Simulation summary

GeSSe in P-3m1, neutral Se-site vacancy (VSe), 54-atom supercell, referenced to the pure elements
functional: PBE+D3(BJ)
E_form: 0.50 eV

O3-type NaCrS2 in R-3m, (11-20) surface, 3.5 Å film
functional: BLYP
E_vac − EF: 3.50 eV

epsilon-TiO (10-10) surface, 11.4 Å thick
functional: PBE
D(E) averaged from about 0.2 eV below to about 0.2 eV above EF: 0.562 states/eV per atom

ScGa2Al3N6 in Cm, neutral N-site vacancy (VN) (site 3 of 6), 36-atom supercell
functional: PBEsol
total spin moment ms of the cell: 1 μ_B
max. atomic spin moment ms: 0.124 μ_B